With PBEsol, we obtain for P on the S site (PS) (6-fold site) in a sheet of GeBi2S2Te2 (substitution level 1/8) a substitution energy E_sub of 1.22 eV.
With PET-OMat-S (machine-learned potential), we obtain for Ga substituting for Sn (site 2 of 2) in NaBiSn2O6 (space group R3) (1 in 6) a substitution energy E_sub of 0.98 eV.
With PET-OMat-S (machine-learned potential), we obtain for Zn on the In site (ZnIn) (site 2 of 2) in ScInN2 (space group P-3m1) (substitution level 1/9) a substitution energy E_sub of 0.62 eV.
Calculations on Rb substituting for K in cubic perovskite KMgH3 (1 in 8) with r2SCAN (remark: doubtful) yield a substitution energy E_sub of 0.18 eV.